DFT (r2SCAN) run on symmetric tilt boundary on the (10-16) plane of hcp rhenium, rotation axis [1-210] (remark: may depend on the cell's size) finished: shortest Re-Re distance = 2.55 Å